Task: estimate the r2SCAN result for the Mg-Ga-Al compound Mg6GaAl in Amm2, No. 38.
Answer: resistivity times mean free path along worst axis 11.5 ×10⁻¹⁶ Ω m²

Q: What does r2SCAN give for barium neptunium hafnium oxide (Ba4NpHf3O12) in Im-3m, No. 229?
A: The electron density of states mass is 12 m_e, the effective density of conduction states at 300 K is 1e+21 per cm³, the distance to the next conduction band of its spin is 0.33 eV, the hole mass is 28 m_e, the hole density of states mass is 12 m_e and the effective density of valence states at 300 K is 1.1e+21 per cm³.